According to r2SCAN+rVV10, the reaction Ru(EtCp)(NC4H4) → C11H12NRu* + H* (by C-H scission; Ru(EtCp)(NC4H4) = (ethylcyclopentadienyl)(pyrrolyl)ruthenium) on bare Mo(110) (1.12 nm² cell) has a C–H separation at the saddle point for the bond that breaks of 1.52 Å, a lower bound for the imaginary normal-mode frequency of the first-order saddle point of 995 1/cm and a zero-point energy correction to the transition-state energy relative to the separated reactants of -0.31 eV. At the r2SCAN+rVV10 level, the reaction CoCp(CO)2 → C7H4CoO2* + H* (by C-H scission; CoCp(CO)2 = dicarbonyl(cyclopentadienyl)cobalt) on clean Ru(0001) (1.01 nm² cell) shows a C–H separation at the saddle point for the bond that breaks of 1.50 Å and a lower bound for the imaginary normal-mode frequency of the first-order saddle point of 828 1/cm. According to r2SCAN+rVV10, the reaction BuNH2 → C4H10N* + H* (by C-H scission; BuNH2 = butylamine) on clean Cu(111) (0.88 nm² cell) has a C–H separation at the saddle point for the bond that breaks of 2.03 Å, a lower bound for the imaginary normal-mode frequency of the first-order saddle point of 100 1/cm and a zero-point energy correction to the transition-state energy relative to the separated reactants of -0.19 eV. According to r2SCAN+rVV10, the reaction C6H6 → C6H5* + H* (by C-H scission) on clean W(110) (1.13 nm² cell) has a C–H separation at the saddle point for the bond that breaks of 1.67 Å, a lower bound for the imaginary normal-mode frequency of the first-order saddle point of 1127 1/cm and a zero-point energy correction to the transition-state energy relative to the separated reactants of -0.28 eV.